Computed values

near-interface Si vacancy in SiO2/Si0.5Ge0.5(001) with the Si0.5Ge0.5 strained to match Si, distance into Si0.5Ge0.5 from interface 1: 7.9 Å, first coordination shell of 2 Ge and 2 Si
functional: HISS
remark: one site in one model; one charge is only metastable; the defect moves or rebonds away from this site; the same calculation in HSE06 missed its lab check
-2/-3 trap level above the Si0.5Ge0.5 valence band edge: 1.28 eV

ZB ZnO containing silicon dopants on 2.08% of cation sites and compensating cation vacancies at a site fraction of 2.08%, 0 GPa, Zn46SiO48 quasirandom supercell, single configuration
functional: PBEsol
remark: not checked against measurements
ΔE vs. wurtzite (B4): 15.7 meV per formula unit

wurtzite gallium mononitride (space group P63mc), Fe-N pair (Fe_Ga–N_i), charge +1, spin 5/2, about C1 symmetry, nucleus: Fe with 5 N at 1.90 to 2.03 Å, part of the defect and with the most spin
functional: PBEsol on HSE06 geometries
remark: a state with opposed spins is lower; not HSE06's ground state
local spin population from Voronoi analysis: 3.233 electrons

α-cristobalite SiO2(101) slab with 4.9 single Si–OH groups per square nanometer of surface, reaction O-TaCl2(OH)2* + H2O → O-TaCl(OH)3* + HCl (co-reactant's ligand exchange; following O-H* + TaCl5 → O-TaCl4* + HCl and then O-TaCl4* + H2O → O-TaCl3(OH)* + HCl and then O-TaCl3(OH)* + H2O → O-TaCl2(OH)2* + HCl; the grafted Ta is bonded to one O and one OH of the surface), 1.63 nm² surface cell
functional: transition-state theory on HSE06-D3(BJ)//r2SCAN+rVV10
remark: r2SCAN+rVV10 missed its lab check on barriers; the products lie above the transition state; the saddle may be that of another motion
log10 of the pseudo-first-order rate constant (s⁻¹) for reaction of a free site with the gas at 1 Torr and 100 °C: 2.2
log10 of the pseudo-first-order rate constant (s⁻¹) for reaction of a free site with the gas at 1 Torr and 200 °C: 2.2
log10 of the pseudo-first-order rate constant (s⁻¹) for reaction of a free site with the gas at 1 Torr and 300 °C: 2.2
log10 of the pseudo-first-order rate constant (s⁻¹) for reaction of a free site with the gas at 1 Torr and 400 °C: 2.2
log10 k for the surface reaction of the adsorbed reactant (k in s⁻¹, 100 °C): 3.4
log10 k for the surface reaction of the adsorbed reactant (k in s⁻¹, 200 °C): 5.4

rhombohedral Bi2Te3 (space group R-3m), W on Bi's site
functional: r2SCAN+rVV10
QTAIM charge of the W atom with the defect in the +3 charge state: 1.04 e
QTAIM charge of the W atom with the defect in the +2 charge state: 1.02 e
QTAIM charge of the W atom with the defect in the +1 charge state: 0.97 e
QTAIM charge of the W atom with the defect in the 0 charge state: 0.90 e

rock-salt ZrN (space group Fm-3m), Cd on Zr's site
functional: r2SCAN
remark: not checked against measurements
isotropic elastic dipole (positive for lattice expansion): 4.1 eV

amorphous In2O3, In atom (bonded to 6 O; 3.70 Å from the defect) at interstitial H (charge +1; as a hydroxyl; nearest metals In at 2.6 Å, In at 2.7 Å, In at 2.7 Å, In at 2.9 Å and In at 2.9 Å)
functional: LAK on r2SCAN geometries
remark: such values missed their lab check, which had only other elements; a learned potential made the glass; the sign means little, as η is near 1
¹¹⁵In quadrupole coupling C_Q (eQV_zz/h): 119 MHz

interstitially O-doped (101) twin boundary in MnP-type NiSi, boundary loaded with 0.99 solute atoms per nm²
functional: r2SCAN
remark: a lower structure may exist
additional expansion perpendicular to the boundary plane vs. the clean boundary: 0.09 Å

Ta2C (space group P-3m1), dissolved Zr, rich limits set by the pure elements or spontaneous vacancies, ignoring other compounds
functional: r2SCAN
remark: this method missed its lab check
Ta-rich equilibrium activation enthalpy of diffusion via V_Ta, with its most stable site as the zero of energy: 8.72 eV
equilibrium activation energy Q for diffusion via Ta vacancies in the C-rich limit, measured from its lowest-energy site: 7.63 eV

reaction in which H2O2 oxidizes the Si-Si bond of the silicon model cluster Si(SiH3)F2-SiH3 in water, 1 M etchant, +2 explicit H2O, multi-step oxidation
functional: DLPNO-CCSD(T)/CBS//B3LYP-D4 plus ωB97M-V/SMD solvation
remark: this method missed its lab check; in ωB97M-V/SMD it lies below a neighboring minimum, so is no barrier from that side
Gibbs free energy difference ΔG at 25 °C of transition state 1 (Si-O formation accompanied by H transfer) with respect to the sum of the isolated reactants: 50.6 kJ mol⁻¹

amorphous indium gallium zinc oxide with an atomic ratio of In:Ga:Zn = 1:4:1, 12 In atoms, quenched structure 6, no defects
functional: r2SCAN
remark: such values missed their lab check, which had only other elements; a learned potential made the glass
mean absolute ¹¹⁵In NQCC (C_Q) over all In nuclei: 178 MHz
mean absolute ¹¹⁵In quadrupolar coupling constant C_Q over the 6 sites coordinated by 5 O atoms: 188 MHz
mean absolute ¹¹⁵In quadrupolar coupling constant C_Q over the 4 sites coordinated by 6 O atoms: 162 MHz

substitutionally Al-doped w-CdS (P6₃mc), Al_Cd at 2.78% site fraction of the Cd sublattice, 5.5×10²⁰ cm⁻³, neutral dopants in a periodic supercell, lattice constants fixed at the undoped r2SCAN+rVV10 values, without SOC
functional: HSE06 on r2SCAN geometries
remark: this method missed its lab check
Fermi level position above the VBM: 3.098 eV
blue shift of the absorption edge: 1.035 eV
optical effective mass of the conduction electrons: 0.356 m_0
unscreened Drude plasma energy: 1.47 eV

amorphous InGaZnO4 with a surface OH density of 6.9 nm⁻², band of the Al-O stretch of OH bonded to Al and In (mixed with the Al-O stretch of O bonded to Al and two Zn; one mode per cell) at the reacting site after the step O-H* + O-AlCl2* → (O)2AlCl* + HCl (earlier: AlCl3 monomer binds at O-H and loses Cl as HCl), 1.2 nm² supercell
functional: r2SCAN+rVV10
remark: not checked against measurements; one small patch, and a learned potential made the glass; other bonds also changed, which the equation doesn't show; the product may have lower forms
infrared band strength per cell for out-of-plane polarisation: 8.6 km/mol

La-substituted InGaZnO4 (R3m, 11.1% of the Zn sublattice, 1.4×10²¹ cm⁻³), crystal with separate Ga and Zn layers, neutral dopants in a periodic supercell, undoped r2SCAN lattice parameters, without SOC
functional: HSE06 on r2SCAN geometries
remark: this method missed its lab check
Fermi level position above the VBM: 4.392 eV
blue shift of the absorption edge: 1.409 eV
optical effective mass of the conduction electrons: 0.448 m_0
unscreened Drude plasma energy: 2.05 eV

monoclinic HfO2 (space group P21/c), Zr on Hf's site next to a vacancy of O, charge +1, spin 1/2, on the O site with 3 Hf at a mean 2.08 Å, about C1 symmetry
functional: PBEsol on HSE06 geometries
sum of Hf atomic spin populations: 0.38 electrons
sum of O atomic spin populations: 0.34 electrons
sum of Zr atomic spin populations: 0.28 electrons

Ga DB (N_3 back-bonds) with added O, SiO2 on polar Al0.25Ga0.75N, near-interface, in Al0.25Ga0.75N, 0.6 Å from the metal-polar Al0.25Ga0.75N(0001)/SiO2 interface (no. 1)
functional: HSE06
remark: one site in one model; a metastable level; a lower structure may be missing; the passivant also bonds to other atoms; this method missed its lab check
0/-1 trap level above the Al0.25Ga0.75N valence band edge: 1.03 eV